Simulation summary

HSEsol gives trigonal Pt3TeSSe4 in P3m1 a calculated band gap of 0.00 eV.

r2SCAN meta-GGA gives monoclinic SrNb2Se6 in C2/m a theoretical density of 4.665 g/cc, an average nearest-neighbour interatomic distance of 2.514 Å, a cell parameter a of 12.53 Å, a lattice constant b of 4.890 Å, a lattice parameter c of 9.507 Å and a β (conventional cell) of 114.0 °.

r2SCAN meta-GGA gives tetragonal Nb2Ru3 in I4/mmm a theoretical density of 10.39 g/cc, an average nearest-neighbour interatomic distance of 2.626 Å and an average bond length from Nb to its 8 closest atoms of 2.686 Å.

BEEF-vdW predicts that Ga4AsP2Sb in I-4 has a volume of 23.9 Å3/atom.

rev-vdW-DF2 predicts that AlPbTe3 in P-31m has a density of electronic states g(E) within roughly 0.2 eV on either side of the Fermi level of 0.740 states/eV per atom.

DFT (PBEsol) predicts that CdSnPAs in I212121 (+2% biaxial strain in the (100) plane, other dimensions held) has a lowest zone-centre optic mode frequency (negative when imaginary) of 51.99 cm-1.

evGW0@r²SCAN gives trigonal Mg2HgZn3Se6 in P3m1 a calculated smallest valence-to-conduction band gap at the same k-point of 1.527 eV.

DFT (PBEsol) predicts that tetragonal GaAl2P3 in I-4m2 (+1% biaxial strain in the (001) plane) (remark: without LO-TO splitting) has an ω_max(Γ) of 440 cm-1.

r2SCAN meta-GGA predicts that rhombohedral Cs2MgC2O6 in R-3m has a CBM effective mass of 0.88 m_e.

HSE06 hybrid DFT gives rhombohedral Sr6Ca2N4Se in R3m (+1.6% biaxial strain in the (0001) plane, other dimensions held) a calculated band gap of 0.77 eV.

SCAN+rVV10 gives monoclinic Ba2CuAuO4 in C2/m a harmonic average of the effective mass of holes over crystal directions of 1.451 m_e.

PET-OMat-S (machine-learned potential) predicts that trigonal In4Ga2Sb5As in P3m1 has a lowest zone-centre optic mode frequency (negative when imaginary) of 21.68 cm-1, a mean phonon thermal conductivity κ_ph at a temperature of 300 K of 6.407 W m⁻¹ K⁻¹, a lattice thermal conductivity perpendicular to the c axis at 300 K of 6.833 W m⁻¹ K⁻¹, a c-axis lattice thermal conductivity at 300 K of 5.556 W m⁻¹ K⁻¹ and a κ_l,avg (300 K, no isotope scattering) of 6.441 W m⁻¹ K⁻¹.

MACE-MPA-0 (machine-learned potential) predicts that trigonal SrMg2P2O8 in P-3 has a ΔH_f of -2.89 eV per atom.

OFR2 gives orthorhombic AgPtCuAl in Pmmm a volume of 14.2 Å3/atom.

DFT (PBEsol) predicts that rhombohedral CaHgBr2 in R-3m (remark: without LO-TO splitting) has an ω_max(Γ) of 234 cm-1.

rigid-ion Morse (force field) predicts that orthorhombic GeSiO4 in Cmmm (at 3 GPa) has a volume of 8.8 Å3/atom.